orthorhombic ordered Ba0.5Sr0.5LaCuS3 (Amm2, no. 38)
functional: WC
remark: doubtful: it includes the strain energy of another functional's geometry
mixing enthalpy with respect to Cmcm BaLaCuS3 and Cmcm SrLaCuS3: 3.556 meV per atom